First-principles data

We ran r²SCAN on an H atom (neighbours Zn at 1.61 Å (which has 3 O), Zn at 1.80 Å (3 O); nearest O at 2.65 and 2.66 Å) at an O vacancy holding one H (charge -1; as H on metal; the missing O was bonded to 2 In and 2 Zn; nearest metals Zn at 1.5 Å, In at 1.7 Å, Zn at 2.1 Å, In at 2.5 Å and In at 3.5 Å) in amorphous 2:1:3 indium-gallium-zinc oxide (remark: such values missed their lab check, which had only other elements; a learned potential made the glass; it may ionize in a larger cell; metals trap two of the electrons, and in HSE06 such forms are almost never as stable as charge +1) and found that its ²H quadrupole coupling constant C_Q is 0.055 MHz and its electric field gradient asymmetry parameter is 0.51.
When Ge-site Al paired with an O vacancy (Al_Ge–V_O) in hexagonal germanium dioxide (lowest-energy configuration for each charge state) is calculated with DD-r²SCAN (remark: the pair may not be bound; not checked against measurements), the acceptor ionization energy (0/-1) is 4.93 eV, the pressure coefficient of the energy separation from the VBM up to the (0/-1) level is -30 meV/GPa and the pressure coefficient of the depth of the (0/-1) charge transition level below the conduction band edge is 77 meV/GPa.
We ran r²SCAN+rVV10 on a loss peak (mostly the C-H stretch of CH bonded to two C and Ru) in the infrared difference spectrum (after less before, reacting groups only, field normal to the surface, 20 cm-1 line width) of the step O-Ru(C5H5)* + HCOOH → O-Ru(O2CH)* + CpH (earlier: RuCp2 binds at O-H and loses Cp as CpH) on Q³ α-cristobalite SiO2(101) surface (4.9 SiOH nm⁻²) (1.6 nm² supercell) (remark: such values missed their lab check in r2SCAN+rVV10; the product may have lower forms) and found that its harm. freq. is 3216 1/cm.
We ran r²SCAN+rVV10 on the Mo(110)/w-Al0.67Sc0.33N(0001)/Mo(110) capacitor in short circuit (8 cation planes thick, ordered alloy with zigzag chains of the rarer cation, bcc Mo strained to fit the film, single domain, with Mg in place of all the outermost cations at its top interface, polarized toward the top interface, at the interface that the polarization points away from) (remark: not checked against measurements; an interface reacted) and found that its density of atomic contacts across the interface between film-side N and electrode-side Mo is 19.3 per nm², its shortest contact distance between film N and electrode Mo atoms is 2.07 angstrom, its mean interfacial bond length between film N and electrode Mo is 2.33 angstrom, its density of atomic contacts across the interface between film-side Al and electrode-side Mo is 13.3 per nm², its shortest contact distance between film Al and electrode Mo atoms is 2.66 angstrom and its mean interfacial bond length between film Al and electrode Mo is 2.92 angstrom.
We ran HSE06 on N on Si's site with added H near the interface of SiO2 on Si0.75Ge0.25(001) strained to Si (3.8 Å into the Si0.75Ge0.25 from interface 1) (remark: one site in one model; one charge is only metastable; the passivant doesn't stay bonded at the defect; this method missed its lab check) and found that its (0/-1) charge transition level above the VBM of Si0.75Ge0.25 is 1.22 eV.
We ran LAK on r²SCAN geometries on an In atom (bonded to 5 O; to 6 O without the defect; 2.81 Å from the defect) at an O vacancy holding one H (charge +1; as H on metal; the missing O was bonded to 3 In and 1 Zn; nearest metals Zn at 2.0 Å, In at 2.1 Å, In at 2.2 Å, In at 2.8 Å and In at 3.5 Å) in amorphous In-Zn-O with In:Zn = 2:1 (remark: such values missed their lab check, which had only other elements; a learned potential made the glass; the sign means little, as η is near 1) and found that its ¹¹⁵In nuclear quadrupole coupling constant (C_Q) is 276 MHz.
We ran PBEsol ΔSCF on r²SCAN+rVV10 geometries on an F atom (in F4Ta; bonded to Ta, and to Hf of the surface; F-Ta 2.00 Å, F-surface Hf 2.20 Å) of reacted TaF5 (split into F4Ta (on Hf and O) and F (on Hf)) on bare monoclinic HfO2(-111) (coverage 0.76 per nm²) (remark: its lab check passed, but had no case like this; other products may be lower) and found that its F 1s binding energy (referenced to the vacuum level of the adsorbate-free surface, calibrated to one measured line) is 690.70 eV.
When the reaction MoCl5* → MoCl4* + Cl* on Si-terminated tetragonal MoSi2(112) precovered with 4.8 Cl per nm² (1.24 nm² cell) is calculated with harmonic transition-state theory on RPBE//rev-vdW-DF2 (remark: the surface itself rearranges; the layer rearranges into a higher form than its reference, and a lower one may exist; may be too fast, as any rise to the separated fragments isn't counted), the log10(reaction probability per collision from the gas) at 300 °C, site blocking by the layer ignored is -25.2.